First-principles data

GGA-PBEsol predicts that CaZn2TeO6 (space group R3) (remark: without LO-TO splitting) has a highest zone-center phonon of 691 cm-1.
GGA-PBEsol gives Ca2CuGa (space group Fm-3m) a density of states within about 0.2 eV of the Fermi level of 0.641 states/eV per atom, a mean Fermi velocity of 5.885 10⁵ m/s, a shear modulus (Hill average) of 23.28 GPa, a Young's modulus (Hill average) of 59.25 GPa, an elastic constant C11 of 59.34 GPa and an elastic constant C12 of 35.44 GPa.
LDA gives Ba2CN2BrI (space group Cm) (remark: doubtful: it includes the strain energy of another functional's geometry) a formation energy of -1.6 eV/atom.
rev-vdW-DF2 gives Au2GeSSe2 (space group Cmc21) (remark: doubtful) an electron effective mass of 0.59 m_e.
GGA-PBEsol gives In4Bi3Sb (space group P-43m) (remark: metallic, and in good metals electrons carry most of the heat; the lattice part leaves out scattering by electrons, so may be too high) a mean lattice thermal conductivity at 300 K of 3.260 W/(m K) and a mean lattice thermal conductivity at 300 K with a single isotope of each element of 3.262 W/(m K).
SevenNet-l3i5 (machine-learned potential) gives Ag2ZrF6 (space group P-31m) (remark: doubtful: the cell is unstable against strain in DFT) a bulk modulus of 46 GPa.
optB88-vdW predicts that SnSeTe (space group P-3m1) (keeping the PtSeTe lattice) has a lowest optical phonon at the zone centre (negative if imaginary) of 64.61 cm⁻¹.
GGA-PBEsol gives Mg2Hg3Se3Te2 (space group R3m) ((0001)-plane biaxial strain: +3%) a theoretical band gap of 0.0 eV.